A (101) slab of PdRu2Hf3 (about 12 Å thick ({310} on the underlying cubic axes), with Os for the outermost Ru) was studied in DFT-PBEsol, where its density of states N(E) averaged over approximately EF ± 0.2 eV equals 0.683 states/eV per atom.
Within DFT-HSE06, zinc replacing arsenic (Zn_As) (site 1 of 3) in Cu3AuBa2As4 (C222, no. 21) (1 in 12) is found to have a density of states N(E) averaged over approximately EF ± 0.4 eV of 0.261 states/eV per atom.
Within DFT-PBEsol, HfAs(001) surface (Cmcm, no. 63) (4.4 Å film) is found to have an E_surf of 1.41 J m-2.
NiTa4P(101) surface (P4/mcc, no. 124) (5.7 Å film) was studied in HSEsol, where its work function φ equals 4.22 eV.
Within DD-RSH-CAM, a neutral vacancy on the gold sublattice (V_Au) in CdAuCsSe2 (C2/m, no. 12) (30-atom cell) (remark: doubtful) is found to have a net magnetic moment of the simulation cell (spin only) of 1 μB.
Within DFT-PBEsol, ZrCo2Ge2(100) surface (I4/mmm, no. 139) (7.5 Å film) is found to have a density of states N(E) averaged over approximately EF ± 0.2 eV of 1.136 states/eV per atom.
A neutral vacancy on the palladium sublattice (V_Pd) (next to 12 Pd) in NiPd3 (P4/mmm, no. 123) (32-atom cell, Pd-rich) was studied in DFT-r2SCAN, where its formation enthalpy equals 1.45 eV.
Within MS1, Cd2BeMgTe4(010) surface (Cm, no. 8) (11.0 Å film) (remark: doubtful: it includes the strain energy of another functional's geometry) is found to have an E_surf of 0.23 J m-2.